Simulation summary

* the reaction CH3CH2I* → CH3CHI* + H* on Mo(110) precovered with 4.5 N(CH3)2 per nm², 1.12 nm² cell: harmonic transition-state theory on optB88-vdW//rev-vdW-DF2 (remark: the same calculation in rev-vdW-DF2 missed its lab check on clean surfaces' barriers; the layer rearranges into a higher form than its reference, and a lower one may exist; may be too fast, as any rise to the separated fragments isn't counted; a reactant or product has no intact minimum; further bonds break past the saddle) log10 of the reaction probability per collision from the gas (300 °C, if the layer doesn't block it) -15.2
* reaction Ru(PhEt)(chd)* → Ru(cyclo[C(CHCH3)CHCHCHCHCH])(chd)* + H* on Ru(0001) precovered with 7.5 CO per nm², 1.59 nm² cell, PhEt: ethylbenzene, chd: 1,3-cyclohexadiene: harmonic transition-state theory on optB88-vdW//rev-vdW-DF2 (remark: the same calculation in rev-vdW-DF2 missed its lab check on clean surfaces' barriers; the barrier may be too high, as the path starts above the reactants' lowest state; any barrier to entering the layer is left out; may be too fast, as any rise to the separated fragments isn't counted) log10 of the reaction probability per collision from the gas (300 °C, if the layer doesn't block it) 0.0
* N2H4(ads) → NH2NH(ads) + H(ads) on Ir(111) with 1.9 nm⁻² of preadsorbed hexafluoroacetylacetonate, 1.61 nm² cell, hfac: hexafluoroacetylacetonate: harmonic transition-state theory on RPBE//rev-vdW-DF2 (remark: the barrier may be too high, as the path starts above the reactants' lowest state; any barrier to entering the layer is left out) log10 of the reaction probability per collision from the gas (300 °C, if the layer doesn't block it) -4.9
* the reaction CH3CH2I* → CH2CH2I* + H* on Rh(111) precovered with 1.3 hfac per nm², 1.57 nm² cell, hfac: hexafluoroacetylacetonate: harmonic transition-state theory on rev-vdW-DF2 (remark: this method missed its lab check on clean surfaces' barriers; any barrier to entering the layer is left out; further bonds break past the saddle) log10 of the reaction probability per collision from the gas (300 °C, if the layer doesn't block it) 0.0